DFT results

When Zn₄Te₃Se (P4̄3m, no. 215) is calculated with PBE+U, the conduction-band effective mass is 0.08 mₑ. We ran r²SCAN+D3(BJ) on an ultrathin sheet of bismuth telluroiodide (P6₃mc, no. 186) (4 layers) and found that its conduction-band effective mass is 0.33 mₑ. When an ultrathin sheet of 3R-molybdenum disulfide (1 layer) is calculated with non-SCC DFTB+LJ (tight binding), the conduction-band effective mass is 0.61 mₑ. When BaSrZrTiO6 (F-43m) is calculated with PBE, the conduction-band effective mass is 0.63 mₑ. When an ultrathin sheet of beta-indium monoselenide (P6₃/mmc, no. 194) (3 layers) is calculated with rVV10, the conduction-band effective mass is 0.13 mₑ. We ran PBEsol on an ultrathin sheet of Ga₈Se₅S₃ and found that its conduction-band effective mass is 0.21 mₑ. When CsK₃Ag₂Bi₂ (Pm, no. 6) is calculated with PBE, the conduction-band effective mass is 0.17 mₑ. We ran revTPSS on Bi₄Se₃S₂Te (Cm, no. 8) (remark: doubtful: the gap is so narrow that the bands may be inverted) and found that its conduction-band effective mass is 0.17 mₑ. When BAl3N4 (Cm) is calculated with PBE, the conduction-band effective mass is 0.38 mₑ. We ran PBE on Sc2AlN3 (C2/m) and found that its conduction-band effective mass is 0.29 mₑ. We ran PW91 on Cd₄S₂TeSe (I4̄2m, no. 121) and found that its conduction-band effective mass is 0.08 mₑ. When MgInAlO₄ (R3m, no. 160) is calculated with PBE, the conduction-band effective mass is 0.31 mₑ.